Computed values

With PBEsol, we obtain for Mn2Fe3Ni5 (P4/mmm, #123) a lattice constant a of 2.447 Å, a lattice constant c of 17.78 Å, a density of 8.902 g/cm³ and a mean distance to the nearest neighbour of 2.447 Å.